First-principles data

InGaZnO4 (P2/m), antisite Zn on the Ga sublattice, Ga and Zn ordered in rows, charge 0, spin 1/2, about Cs symmetry, nucleus: Zn with 5 O at 1.96 to 2.17 Å, 2.07 Å from the atom with the most spin, mean of 2 alike by HSE06 -> ⁶⁷Zn quadrupolar coupling constant C_Q 19.3 MHz, asymmetry of the EFG tensor 0.29, integrated spin magnetization in the atom's Voronoi volume -0.002 electrons, s-orbital spin population in the atom's PAW sphere -0.003 electrons, local p-channel spin population (PAW-sphere projection) -0.005 electrons, d-projected spin magnetization within the atom's PAW sphere 0.005 electrons
α-cristobalite SiO2(101) surface with 4.9 single silanol groups per nm², C atom (in C10H25HfN2O; bonded to 3 H and N; C-N 1.45 Å) of the adsorbed product of the step O-Hf(NEtMe)3* + tBuOH → O-Hf(NEtMe)2(OtBu)* + HNEtMe (earlier: Hf(NEtMe)4 binds at O-H and loses NEtMe as HNEtMe), coverage = 0.61/nm2 by HSE06 ΔSCF on r2SCAN+rVV10 geometries (remark: its lab check passed, but had no case like this; the product may have lower forms) -> C 1s core-level binding energy (CLBE, from the surface's pre-adsorption vacuum level, aligned to one measured peak) 290.95 eV
the reaction cyclo[C(CH3)CH2CH2CH2CH]* → cyclo[C(CH3)CH2CH2CHCH]* + H* on Ru(0001) by rev-vdW-DF2 (remark: this method missed its lab check) -> activation barrier relative to the adsorbed reactant 0.25 eV, E_TS relative to the gas-phase reactant -1.27 eV